Computed values

crystal	system	functional	remark	result
gas-phase reaction Zn(nPr)2 → ZnH(nPr) + propene	-	PBE0-D3(BJ)	not checked against measurements	activation enthalpy at 298 K (one step) 174.5 kJ/mol; activation entropy at 298 K and 1 bar (one step) -3 J/(mol K)
gas-phase formation of PtH(CH3)(CO)2 and BH2CH3 from Pt(CH3)2(CO)2 and BH3 via ligand exchange	-	PW6B95-D3(BJ)//ωB97X-D3(BJ)	not checked against measurements	activation enthalpy at 298 K (from separated reactants, singlet path) -1.0 kJ/mol
gas-phase reaction Hf(CH3O)3Cp + cyclo[OSiH2OSiH2OSiH2] → Hf(OSiH2OSiH2OSiH2OCH3)(CH3O)2Cp	second reactant: a molecular model of a siloxane ring of three Si; surface modeled: silica	ωB97M-V//ωB97X-D3(BJ)	not checked against measurements	activation enthalpy at 298 K (from separated reactants, singlet path) -41.9 kJ/mol
gas-phase reaction Ag(NEt2) → AgH + EtN=CHMe	-	CCSD(T)//PBE0-D3(BJ)	not checked against measurements	activation enthalpy at 298 K (one step) 154.2 kJ/mol
gas-phase reaction Hf(CH3O)3Cp + Si(OH)2(OSiH3)2 → Hf(OSi(OH)(OSiH3)2)(CH3O)3 + CpH	second reactant: a molecular model of a geminal silanol; surface modeled: silica	r²SCAN-D4//ωB97X-D3(BJ)	not checked against measurements	activation enthalpy at 298 K (from separated reactants, singlet path) 0.5 kJ/mol
the gas-phase reaction AlH2(iPr-amd) → AlH(CH3CH(CH3)NC(CH2)NCH(CH3)CH3) + H2	iPr-amd: N,N'-diisopropylacetamidinate	ωB97M(2)//PBE0-D3(BJ)	the same calculation in ωB97M-V missed its lab check on main-group barriers	activation enthalpy at 298 K (one step) 216.9 kJ/mol
protolytic elimination of HF from RhF6 + N2H4 to form Rh(NH2NH)F5 in the gas phase	-	PBE0-D3(BJ)//ωB97X-D3(BJ)	the same calculation in ωB97M-V missed its lab check on activation energies	activation enthalpy at 298 K (from separated reactants, quartet path) -170.6 kJ/mol
gas-phase formation of RhI(CO)2 and SiH2ClI from RhCl(CO)2 and SiH2I2 via ligand exchange	-	ωB97M-V//ωB97X-D3(BJ)	not checked against measurements; the saddle lies below the separated products	activation enthalpy at 298 K (from separated reactants, singlet path) -61.7 kJ/mol
gas-phase reaction SiCl(CH3)3 + SiH3OH → Si(CH3)3(OSiH3) + HCl	second reactant: a molecular model of a lone silanol, in its smallest model; surface modeled: silica	r²SCAN-D4//ωB97X-D3(BJ)	not checked against measurements	activation enthalpy at 298 K (from separated reactants, singlet path) 101.1 kJ/mol
gas-phase conversion of In(CH3)3 to In(SiH3)(CH3)2 via silylation by SiH4 with release of CH4	-	ωB97M-V//ωB97X-D3(BJ)	not checked against measurements	activation enthalpy at 298 K (from separated reactants, singlet path) 155.3 kJ/mol
gas-phase reaction Sb(OEt)3 + NH3 → Sb(NH2)(OEt)2 + EtOH	-	CCSD(T)//PBE0-D3(BJ)	not checked against measurements; the barrier from the reactants' complex may be much higher	activation enthalpy at 298 K (one step, from separated reactants) 75.4 kJ/mol
gas-phase reaction HF + cyclo[OSiH2OSiH2OSiH2OSiH2] → HOSiH2OSiH2OSiH2OSiH2F	second reactant: a molecular model of a siloxane ring of four Si; surface modeled: silica	CCSD(T)//ωB97X-D3(BJ)	not checked against measurements	activation enthalpy at 298 K (from separated reactants, singlet path) 76.2 kJ/mol
gas-phase formation of SiH(CH3)3 and SiH3SiH2Cl from SiCl(CH3)3 and Si2H6 via ligand exchange	-	PW6B95-D3(BJ)//ωB97X-D3(BJ)	not checked against measurements	activation enthalpy at 298 K (from separated reactants, singlet path) 173.1 kJ/mol
protolytic elimination of HF from WF6 + N2H4 to form W(NH2NH)F5 in the gas phase	-	ωB97M-V//ωB97X-D3(BJ)	this method missed its lab check on activation energies	activation enthalpy at 298 K (from separated reactants, singlet path) 72.8 kJ/mol
gas-phase reaction Hf(OiPr)4 → Hf(OH)(OiPr)3 + propene	-	ωB97M(2)//PBE0-D3(BJ)	not checked against measurements	activation enthalpy at 298 K (one step) 266.7 kJ/mol
gas-phase H2O activation by RhCl(PF3)2 through oxidative addition to yield RhH(OH)Cl(PF3)2	-	CCSD(T)//ωB97X-D3(BJ)	the same calculation in ωB97M-V missed its lab check on activation energies; its basis overbinds saddles with such heavy atoms, so the barrier is probably too low	activation enthalpy at 298 K (from separated reactants, singlet path) 65.2 kJ/mol